ordered VTa₀.₅Nb₀.₅O₄ (Immm), Vac_V× center, 36-site supercell; hybrid DFT (HSE06); density of states within about 0.4 eV of the Fermi level 0.038 states/eV per atom; spin polarisation near the Fermi level 99.95 %; net spin moment of the cell 7 μB; largest spin moment on one atom 1.619 μB
Pd1 Pu1 Zn1 (Imma); PBEsol+SOC; density of states within about 0.4 eV of the Fermi level 1.827 states/eV per atom; largest spin moment on one atom 4.887 μB; largest orbital moment on one atom, in size 2.279 μB
BaCaCo2O5 (P4/mmm); DFT (r2SCAN); density of states within about 0.4 eV of the Fermi level 0.540 states/eV per atom; spin polarisation near the Fermi level -64.28 %; largest spin moment on one atom 2.662 μB
Mn1 Pb1 Sn1 Zr6 (P-6); DFT (r2SCAN); density of states within about 0.4 eV of the Fermi level 0.978 states/eV per atom; energy of mixing from Zr6MnSn2 and Zr6MnPb2 in the P-62m structure -0.374 meV/atom
Ca2 Ir2 O7 (I4₁/amd), N_O center (next to 2 Ir), 1-in-28 replacement; DFT-PBEsol; density of states within about 0.4 eV of the Fermi level 0.598 states/eV per atom
CaHfIr (P4/nmm), Ta substituting for Hf, 1 in 8; r²SCAN+SOC; density of states within about 0.4 eV of the Fermi level 0.842 states/eV per atom
WC-type MoN, Zn_Mo center, dopant: Zn, 3.7%; hybrid DFT (HSE06); density of states within about 0.4 eV of the Fermi level 0.421 states/eV per atom
Ga2Al3N3P2 (R3m), In substituting for Al (next to 1 N), 1 in 12; hybrid DFT (HSE06); density of states within about 0.4 eV of the Fermi level 0.046 states/eV per atom